Calculated properties

Sc4CAs2 [I4/mmm] | OFR2 | formation enthalpy: -1.1 eV/atom
hexagonal RbKNaAs [P6_3mc, no. 186], at the lattice parameters of RbKNaSb | HSE | computed direct band gap: 0.393 eV
trigonal Pb5C3Ge2 [P3m1, no. 156] | r²SCAN | atomic volume: 24 Å^3/atom
1T-Nb2CS2 | DFT-LDA | mean density of states in a window of roughly ±0.2 eV centred on E_F: 0.295 states/eV per atom
CaPb3Ge2O8 [C2], +0.5% uniaxial strain along [010] | GGA-PBEsol (remark: doubtful) | harmonic average of the effective mass of holes over crystal directions: 1.204 m_0
tetragonal Cs2SF2Br4 [I4/mmm, no. 139] | PET-MAD-S 1.6 (machine-learned potential) | formation enthalpy: -1.5 eV/atom
orthorhombic TiMnIr [Imma, no. 74] | PBEsol+DMFT | computed band gap: 0.0 eV
C2H8ClNOPb [P-1] | PBEsol+D3(BJ) (remark: doubtful: it includes the strain energy of another functional's geometry) | formation enthalpy: -0.2 eV/atom
tetragonal Fe4IrCoSi2 [P-4m2, no. 115] | PBEsol+SOC | net magnetization: 1.2 Bohr magnetons per atom
tetragonal Pb2Mg2SSe3 [P4mm, no. 99] | r²SCAN | computed direct band gap: 1.412 eV
tetragonal W6CoMn2Ni3 [P4mm, no. 99] | PET-OMat-S (machine-learned potential) | lowest optical-branch frequency at the BZ center (negative for an imaginary mode): 38.70 cm-1
Ti2SSeTe2 [R3m] | HISS | computed direct band gap: 1.567 eV